Calculated properties

crystal & symmetry & method & remark & net spin moment [μB per atom] \\
\hline
Sr2ZrN2 & P-3m1 & vdW-DF-cx & - & 0.00 \\
Ga$_{2}$Fe$_{2}$La$_{2}$C & C2/m & r²SCAN & - & 0.00 \\
LiVPO$_{4}$F$_{2}$ & P$\bar{1}$ & r2SCAN+U & the magnetic order is undecided & 0.11 \\
Be$_{2}$Au$_{2}$Sr & I4/mmm & r²SCAN & - & 0.00 \\
Zr$_{4}$SiTe$_{2}$ & I4/mcm & GGA-PBE & - & 0.00 \\
Be$_{5}$Ni$_{4}$P & R$\bar{3}$m & r²SCAN & - & 0.00 \\
VBi$_{2}$AgO$_{6}$ & Cm & r²SCAN & - & 0.00 \\
LaOSe & Cmce & HSE06+D3 & - & 0.00 \\